Computed values

crystal  symmetry  case  theory  remark  ³¹P principal hyperfine coupling constant (smallest in magnitude) [MHz]  ³¹P principal hyperfine coupling constant (intermediate in magnitude) [MHz]  ³¹P principal hyperfine coupling constant (largest in magnitude) [MHz]
zinc-blende GaP  F-43m  vacancy of P, charge +2, spin 1/2, about C3v symmetry, nucleus: P with 4 Ga at 2.35 to 2.37 Å, 5.77 Å from the atom with the most spin, mean of 6 alike  hybrid DFT (HSE06)  this charge is never the stable one; the isotropic part lacks core polarization  12.1  12.5  15.7
wurtzite zinc monoxide  -  P_O defect, charge 0, spin 1/2, about C1 symmetry, nucleus: P with 4 Zn at 2.26 to 2.29 Å, part of the defect and with the most spin  hybrid DFT (HSE06)  the isotropic part lacks core polarization  -195  -196  454